First-principles data

compound & space group & functional & average net Bader charge per Zr atom [e] & average net Bader charge per Rh atom [e] & average net Bader charge per Al atom [e] \\
\hline
Al4Rh2Zr5 & Pbam & DFT-r2SCAN & 1.20 & -2.28 & -0.37 \\